Simulation summary

Crystal; Case; Theory; Remark; Result
pseudomorphic GaP/Si(001); mean line of the regular P atoms inside the GaP in a stack; r²SCAN ΔSCF on HSE06 geometries; one small model of the interface; core-level P 2p3/2 binding energy (from the valence band maximum of Si, calibrated to one measured line) 128.79 eV
α-cristobalite SiO2(101) with 4.9 single silanols per nm²; "C atom (in C13H17HfO4; bonded to H, 2 C and Hf; C-C 1.41 to 1.42 Å, C-Hf 2.53 Å; one of 4 alike) of the adsorbed product of the step O-Hf(MeCp)2(OMe)* + O3 → O-Hf(MeCp)(OMe)(MeCpO3)* (earlier: Hf(MeCp)2Me(OMe) binds at O-H and loses Me as CH4), coverage 0.61 per nm²"; r²SCAN on r²SCAN+rVV10 geometries; the product may have lower forms; "Bader charge of C (ground state) -0.26 e; Bader charge of C (with the core hole, counting its charge) -1.29 e; adsorbate's gain of Bader electrons with the core hole (which overstates the charge transfer) 0.11; range of the initial-state C 1s shifts over the like atoms (highest less lowest) 0.23 eV"
H interstitial in amorphous InGaZnO₄ (cooling rate 3 K/ps); q = +1, hydroxyl site: O coordinated by Zn (2.05 Å), Zn (2.08 Å), In (2.34 Å), next O 2.37 Å away from H; r2SCAN; "a learned potential made the glass; this method's wavenumbers just missed their lab check"; "harmonic O-H stretch wavenumber 3633 cm-1; O-H bond length 0.973 Å; Bader charge of H 0.58 e"
amorphous Si₃N₄ with 4.3 NH₂ and 4.3 NH per 100 Å² of surface; "reaction Mo(CO)6 → Mo(CO)5* + CO at a full inhibitor layer of HCOOH (bound by HCOOH + NH2* → CHO2* + NH3; 4.3 per nm²), less one molecule per cell,, lateral cell area 1.16 nm², under 10 Pa of gas"; transition-state theory on HSE06-D3(BJ)//r²SCAN+rVV10; "not checked against measurements; its edge-sharing tetrahedra may be unusually reactive; one patch of a glass that a learned potential made; the slab has a lower form; with estimated vibrations"; "log10 of the net rate per site in s⁻¹, ignoring competing reactions (150 °C) -8.1; log10 of the net rate per site in s⁻¹, ignoring competing reactions (250 °C) -6.5; log10 of the net rate per site in s⁻¹, ignoring competing reactions (350 °C) -5.4"
amorphous GaZnO_x (Ga/Zn = 1/1); "Ga atom (bonded to 4 O; 3.53 Å from the defect) at interstitial H (charge -1; as a hydroxyl; nearest metals Ga at 2.3 Å, Zn at 2.5 Å, Zn at 2.8 Å, Zn at 2.9 Å and Zn at 3.0 Å)"; r2SCAN; "such values missed their lab check; a learned potential made the glass; metals trap two of the electrons, and in HSE06 such forms are almost never as stable as charge +1; includes a lasting rearrangement of the glass"; "quadrupole coupling C_Q of ⁷¹Ga -7.8 MHz; field-gradient asymmetry η 0.71"
gas-phase HCN fragmenting into CH and atomic nitrogen; parent molecule: hydrogen cyanide; CCSD(T)//ωB97X-D3(BJ); not checked against measurements; bond dissociation energy at 0 K 9.51 eV
surface decomposition of AlBr₃* to AlBr₂* + Br* on the Al termination of Al₃Ti(110); -; rev-vdW-DF2; this method missed its lab check; "activation barrier from the adsorbed reactant 0.09 eV; energy of the transition state relative to the gas-phase reactant -2.10 eV"
chain-C6 adsorbed on Ni-terminated δ-Ni2Si(100) (axes b < a < c); chain-C6: a chain of bare carbon atoms; rev-vdW-DF2; -; "shortest bond from adsorbate C to surface Ni 1.83 Å; shortest bond from adsorbate C to surface Si 1.99 Å; longest C-C bond length within the adsorbate 1.34 Å"